| Compound | Symmetry | Case | Functional | Remark | Result |
|---|---|---|---|---|---|
| AuAl2 | Fm-3m | Br_i diffusion, under 1 bar of Br2, as if the solution stayed dilute and no compound formed | PBEsol + harmonic transition-state theory on rescaled r2SCAN geometries and vibrations | not checked against measurements; the lowest interstitial has a host atom off its site, which may take a high barrier to reach; in the undisturbed crystal it would dissolve less, bind to vacancies much more strongly and perhaps move faster; the barrier differs much at the rougher settings that chose the path; reaching this path from the most stable site may cost more | log10 of the permeability in atoms/(m s) (100 °C) -27.7; log10 of the permeability in atoms/(m s) (400 °C) -7.5; log10 of the permeability in atoms/(m s) (800 °C) 2.0 |
| W substituted at the Ru position in non-crystalline Ru46W28N26 | - | mean over sites | PBEsol on r2SCAN geometries | not checked against measurements; a learned potential made the glass; only 2 sites gave a value | substitution energy (against bulk W and bulk Ru) -0.52 eV |
| wurtzite BeO | P63mc | B on Be's site next to interstitial H, charge 0, Cs symmetry, local vibrational mode: the highest of 3, mainly a stretch of B-H | RPBE at r2SCAN's lattice | - | harmonic wavenumber 2914 cm-1 |
| HF/HCl attack on the Si–O bond of Si(NH2)(OH)2–OSiH3 (SiON cluster model) in water | - | 3 further explicit waters, etchant at 1 mol/L, its parts already together, associative path | ωB97M-V/SMD//B3LYP-D4 | this method missed its lab check; the change with temperature is unreliable; probably overstates the barrier, as another protonated group would leave first | Gibbs energy barrier at 80 °C (largest rise from the reactants or any minimum reached first) 34.8 kJ/mol; log10 of the Eyring rate per bond in s⁻¹ (80 °C, 1 mol/L of preassociated etchant) 7.7 |
| Co diffusion along the coincidence interface of Ru(0001) with N-terminated TiN(111) | - | matched at 16:13 surface cells, rotated by 13.9°, TiN strained by 0.3% and 0.3% | RPBE | the same calculation in r2SCAN missed its lab check; an idealized interface | activation energy including any defect formation (along [2-1-10]) 2.56 eV; activation energy including any defect formation (along [01-10]) 2.56 eV; activation energy in the easiest direction minus the bulk's -2.02 eV; activation energy in the easiest direction minus the bulk's, plus the segregation energy -2.34 eV |
| N2H4 adsorbate on the clean (100) surface of copper | - | coverage 0.99 per nm², intact | r2SCAN+rVV10 | - | shortest bond from adsorbate N to surface Cu 2.11 Å; largest change in N-N bond length on adsorption 0.011 Å; largest change in N-H bond length on adsorption 0.008 Å |
| TaN | P-62m | vacancy-mediated migration of Ru, on Ta's site, paired with a vacancy of Ta | PBEsol on r2SCAN geometries | not checked against measurements; activation energies built on it missed their lab check | migration barrier (along [001]) 3.72 eV; upper bound on the migration barrier (in all three dimensions) 4.93 eV; top of the highest hop in which the guest moves (above the lowest guest-vacancy pair) 1.43 eV |
| NiSi2 | Fm-3m | W_i-Vac_Si pair, in a hole beside the vacant site | r2SCAN + defect scattering theory | not checked against measurements; the real crystal may never be dilute in its defects | residual resistivity in the dilute limit 31.2 μΩ cm per at.% |